[AM05] InGaAlSb₃ (space group Cm) (remark: doubtful: it includes the strain energy of another functional's geometry): formation enthalpy = -0.09 eV/atom
[r2SCAN] Co2RhAl (space group P4/mmm): formation enthalpy = -0.34 eV/atom
[r²SCAN+rVV10] HfVSe₂Te₂ (space group P6̄m2): formation enthalpy = -0.71 eV/atom
[LDA] Ga₂Al₂As₃Sb (space group Cmm2): formation enthalpy = -0.33 eV/atom
[r2SCAN] SnCSi6 (space group Pmm2): formation enthalpy = 0.26 eV/atom
[PBEsol] Cd8Se5Te3 (space group P3m1): formation enthalpy = -0.48 eV/atom
[rVV10] HfSnS₂Te₂ (space group P3m1): formation enthalpy = -0.57 eV/atom
[r²SCAN+D3(BJ)-ATM] ZnHOF (space group Pmn21): formation enthalpy = -1.82 eV/atom
[HSE06] As₂SO₆ (space group C2/c) (remark: doubtful: it includes the strain energy of another functional's geometry): formation enthalpy = -1.19 eV/atom [experiment: As2SO6 (phase not stated): formation enthalpy -1194.3 kJ/mol (298.15 K)]
[PET-MAD-S 1.6 (machine-learned potential)] Zn₄S₂SeTe (space group I4̄2m): formation enthalpy = -0.84 eV/atom
[r2SCAN] RbMg4Bi3 (space group P4/mmm): formation enthalpy = -0.47 eV/atom
[MACE-MPA-0 (machine-learned potential)] Ta₃V (space group Cmcm): formation enthalpy = 0.03 eV/atom